DFT results

Ir deposited on Ir(111) by thermal ALD with alternating Ir(MeCp)(CHD) and N$_{2}$O pulses, doses: 10 Pa for 2 s then 100 Pa for 10 s, with 5 s purges, chd: 1,3-cyclohexadiene by a mean-field microkinetic model on r2SCAN+rVV10//rev-vdW-DF2 (worse than guessing on published processes) (remark: this model missed its lab check; the model has no sink for the precursor's carbon, so any that stays limits growth; no sign that the precursor is stable) => ALD window upper limit (scan range 50–400 °C) 400 °C
alpha-quartz SiO$_{2}$, Ir replacing Si (IrSi), net spin 1 μB at charge -2 and 2 μB at charge -3, in a metastable form at charge -2 by HSE06 (remark: the spin is unsure; a lower electronic state was found; an unsure charge correction; such energies were too low in their lab check) => vertical absorption energy for exciting an electron from the defect at charge -3 to the conduction band 2.54 eV, vertical emission energy for radiative capture of a hole by the defect in charge state -3 5.28 eV
amorphous HfO$_{2}$ with 6.7×10¹⁴ OH/cm², reaction [C2H5O]* + HfI4 → I* + [C2H5O]HfI3 at a full inhibitor layer of ethanol (bound by EtOH + OH* → C2H5O* + H2O; 5.9 per nm²), 1.19 nm² cell, gas at 10 Pa by transition-state theory on r2SCAN+rVV10 (remark: not checked against measurements; from a constrained structure, not a true saddle; in the adsorbed product the ligand only bridges to the surface; one patch of a glass that a learned potential made; the products lie above the transition state; with estimated vibrations) => log10 of the reverse rate constant in s⁻¹ at 250 °C 10.9
a free-standing (001) film of 3 cation layers cut from rutile (P42/mnm) GeO2, bare, held to its symmetry by HSE06 on r2SCAN+rVV10 geometries (remark: not checked against measurements; keeps its phase only while its symmetry is held) => surface energy σ (mean of both faces) 2.4 J m⁻², total energy minus that of the bulk rutile (P42/mnm) phase 1938.2 meV per cation, absolute vacuum-level difference between the two surfaces 0.00 eV